Computed values

MoTaC2 [R-3m, no. 166], under 9 GPa pressure
functional: PBEsol
D(E) averaged from about 0.2 eV below to about 0.2 eV above E_F: 0.435 states/eV per atom
mean Fermi speed: 5.911 10⁵ m/s

Hg-1223 (Cu3Ca2Ba2HgO8), +2.4% strain along the [100] axis, no transverse cell relaxation
functional: optB88-vdW
remark: doubtful
D(E) averaged from about 0.4 eV below to about 0.4 eV above E_F: 0.152 states/eV per atom

OsCs2Br6 [Fm-3m, no. 225]
functional: PBEsol
lowest zone-centre optic mode frequency (negative when imaginary): 43.22 cm-1

TiCu [P-6m2]
functional: EAM (force field)
remark: doubtful: it relaxed to a cell whose proportions differ from the given one's by over 8%
bulk modulus B: 97 GPa

MnAu2 [I4/mmm]
functional: PBE
ΔE_f: -0.12 eV per atom

Ru4CeP12 [Im-3, no. 204]
functional: LDA
remark: without LO-TO splitting
maximum zone-center phonon frequency (no LO-TO splitting): 438 cm-1

Ni3Pd3GeSi2 [P-6, no. 174]
functional: PBE
remark: doubtful: it includes the strain energy of another functional's geometry
ΔE_f: -0.56 eV per atom

t-Bi2Pt, -3% (0001) biaxial strain
functional: WC
D(E) averaged from about 0.2 eV below to about 0.2 eV above E_F: 0.339 states/eV per atom